r²SCAN+rVV10 predicts that a free-standing (101) film of 8 cation layers cut from polar orthorhombic (Pca21) HfO2 (polar axis c, with 1 × (NH2⁻ added on the positive face and H⁺ added on the negative face) per 36 Å² cell) (remark: not checked against measurements) has a polar displacement at the film center normalized to the bulk value (along the bulk polar direction) of 109 %, a size of the in-plane polar shift between the cation and anion sublattices in the middle of the film of 0.213 Å and a relative cation–anion displacement at the centre of the film (positive for cations shifted towards the positive surface) of 0.231 Å.
r²SCAN+rVV10 gives a vacuum-separated Hf0.5Zr0.5O2 (011) slab containing 6 cation planes and constructed from the non-centrosymmetric orthorhombic structure (space group Pca2_1) (1 × (F⁻ adsorbate on the positive side, substitutional F at an O site on the negative side) per 37 Å² cell, Hf and Zr occupying alternate planes, polar along c) (remark: not checked against measurements) a polar displacement at the film center normalized to the bulk value (along the bulk polar direction) of 107 %, a size of the in-plane polar shift between the cation and anion sublattices in the middle of the film of 0.222 Å and a relative cation–anion displacement at the centre of the film (positive for cations shifted towards the positive surface) of 0.218 Å.
r²SCAN+rVV10 gives a free-standing (111) film of 2 cation layers cut from polar orthorhombic (Pca21) ZrO2 (polar axis c, with 1 × (OH⁻ added on the positive face and H⁺ added on the negative face) per 46 Å² cell) (remark: not checked against measurements) a polar displacement at the film center normalized to the bulk value (along the bulk polar direction) of 103 %, a size of the in-plane polar shift between the cation and anion sublattices in the middle of the film of 0.230 Å and a relative cation–anion displacement at the centre of the film (positive for cations shifted towards the positive surface) of 0.191 Å.